Calculations on Nb5In (P4/mmm) with HSE yield a computed band gap of 0.00 eV.

Calculations on a neutral Nb vacancy defect in tetragonal NbCuAl (I4mm, tetragonal) (relative to the pure elements, supercell of 27 atoms) with HSE (remark: doubtful: it includes the strain energy of another functional's geometry) yield a formation energy of 2.56 eV.

Calculations on K substituting for Ca in CaGe2O5 (Pbam) (1 in 4) with GGA-PBEsol yield a substitution energy of 6.10 eV.

Calculations on Ge at the Ga position (site 1 of 6) in rhombohedral InGa₆P₃As₄ (R3m, rhombohedral) (sublattice concentration 1/18) with r²SCAN+rVV10 (remark: doubtful: it includes the strain energy of another functional's geometry) yield a substitution energy of 1.74 eV.

Calculations on Cu2Ga4P2SeS3 (C2) with GGA-PBEsol yield a hole mass (harmonic mean over directions) of 0.232 m_e, a shear modulus (Hill average) of 40.01 GPa, a Young's modulus (Hill average) of 103.5 GPa, a highest zone-centre vibration of the computed cell of 371.8 cm⁻¹, an energy of mixing from CuGa2PSe2 and CuGa2PS2 in the I-4m2 structure of 0.630 meV/atom and a Poisson's ratio (Hill average) of 0.293.

With r²SCAN, we obtain for trigonal CsCdBiBr₆ (11-20) (P312, trigonal) (10.9 Å thick layer) a surface energy of 0.16 J/m2.

Calculations on Ru at the Co position in hexagonal Co₃Si (P6₃/mmc, hexagonal) (sublattice concentration 1/18) with HSE yield a substitution energy of -0.45 eV.

With LDA, we obtain for a neutral Al-on-Ti antisite in α2-trititanium aluminide (24-atom cell, Al-rich growth conditions) (remark: doubtful: it includes the strain energy of another functional's geometry) a formation energy of -0.54 eV.

With GGA-PBEsol, we obtain for Ta substituting for Mo (site 2 of 2) in K2Mo3As3 (P-6m2) (1 in 12) a substitution energy of 0.08 eV.

Calculations on tetragonal Sc₃Ru₂Ir (110) (P4/mmm, tetragonal) (6.7 Å thick layer) with r²SCAN yield a work function of 4.26 eV.

Calculations on Bi at the Si position in trigonal InSiTe₃ (P-31m, trigonal) (sublattice concentration 1/6) with HSE06+D3(BJ) yield a computed widest gap near the Fermi level of 0.227 eV and a computed gap between filled and empty levels of 0.000 eV.

Calculations on hexagonal LaPt₃Cu₂ (P6/mmm, hexagonal) with GGA-PBEsol yield a density of states within about 0.4 eV of the Fermi level of 0.515 states/eV per atom.

With HSE, we obtain for orthorhombic Cd₂HgS₃ (100) (Cmc2₁, orthorhombic) (18.6 Å thick layer) a computed band gap of 1.94 eV.

Calculations on tetragonal Zr₂FeRuCo₈ (P-4m2, tetragonal) with GGA-PBEsol yield a density of states within about 0.4 eV of the Fermi level of 1.281 states/eV per atom, a spin polarisation near the Fermi level of -51.15 %, a largest spin moment on one atom of 2.798 μB and an energy of mixing from ZrFeCo4 and ZrRuCo4 in the F-43m structure of 3.080 meV/atom.

Calculations on a neutral Se vacancy defect in tetragonal Pd₃NiSe₄ (P4₂/m, tetragonal) (relative to the pure elements, supercell of 32 atoms) with SevenNet-l3i5 (machine-learned potential) yield a formation energy of 1.98 eV.

With r²SCAN+rVV10, we obtain for cubic MgTe (magnesium telluride) (F-43m, cubic) (remark: doubtful: the result may have an error that comes from the set-up or the analysis) a mean electron effective mass of 0.30 m_e.

Calculations on Se at the Mo position in 3R-molybdenum disulfide (sublattice concentration 1/12) with HSE06+D3(BJ) yield a computed widest gap near the Fermi level of 0.655 eV and a computed gap between filled and empty levels of 0.655 eV.

With HSE, we obtain for tetragonal Ti₂VFe (110) (P4/mmm, tetragonal) (4.1 Å thick layer) a work function of 4.12 eV.

With EAM (force field), we obtain for rhombohedral Ta₃W₃Mo (R3m, rhombohedral) a lowest optical phonon at the zone centre (negative if imaginary) of 108.7 cm⁻¹.

Calculations on the (001) surface of CrPdAs (Pnma) (15.1 Å film) with HSE (remark: doubtful: it includes the strain energy of another functional's geometry) yield a surface energy of 1.18 J/m2.

Calculations on tetragonal ThZn₄ (100) (I4/mmm, tetragonal) (6.3 Å thick layer) with HSE yield a density of states within about 0.2 eV of the Fermi level of 0.743 states/eV per atom.

With HSE, we obtain for rhombohedral NiCuAl₂ (11-20) (R3m, rhombohedral) (6.8 Å thick layer) a density of states within about 0.2 eV of the Fermi level of 0.432 states/eV per atom.

Calculations on monoclinic Sr₂LaInTe₄ (P2/m, monoclinic) with HSE yield a computed widest gap near the Fermi level of 0.506 eV and a computed gap between filled and empty levels of 0.506 eV.

With HSE, we obtain for monoclinic Ba₄In₂O (P2₁/m, monoclinic) a density of states within about 0.4 eV of the Fermi level of 0.616 states/eV per atom.

Calculations on a neutral La vacancy defect in orthorhombic lanthanum manganite (40-atom simulation cell) with r²SCAN+rVV10 yield a net spin moment of the cell of 29 μB and a largest spin moment on one atom of 3.273 μB.

Calculations on tetragonal K₂PtH₄ (100) (P4₂/mnm, tetragonal) (5.6 Å thick layer) with HISS yield a computed smallest direct gap of 4.597 eV.

Calculations on rhombohedral LiAuBr₂ (R-3m, rhombohedral) with LDA yield a hole mass (harmonic mean over directions) of 1.174 m_e.

Calculations on a neutral Zr vacancy defect (site 4 of 4) in monoclinic HfZr₄TiN₆ (Pm, monoclinic) (24-atom simulation cell) with r²SCAN yield a density of states within about 0.4 eV of the Fermi level of 0.298 states/eV per atom.

Calculations on Si at the P position (3-fold site) in trigonal Ca₃Cu₂Zn₂P₄ (P-3m1, trigonal) (sublattice concentration 1/12) with GGA-PBEsol (remark: doubtful) yield a net spin moment of the cell of 0.218 μB and a largest spin moment on one atom of 0.021 μB.

With HSE, we obtain for hexagonal CePtIn (10-10) (P-62m, hexagonal) (6.5 Å thick layer) a density of states within about 0.2 eV of the Fermi level of 0.865 states/eV per atom.

Calculations on the (111) surface of RuIr3 (Pm-3m) (8.8 Å film) with r²SCAN yield a mean distance to the nearest neighbour of 2.650 Å, a distance between the film's outermost nuclei of 6.515 Å and a shortest distance between two atoms of 2.629 Å.

Calculations on Ce substituting for Ti in L12 TiPt3 (Pm-3m) (1 in 8) with GGA-PBEsol yield a lattice constant a of 3.928 Å, a mean distance from the doped site to its 12 nearest neighbours of 2.853 Å and a change in volume per atom of 2.209 %.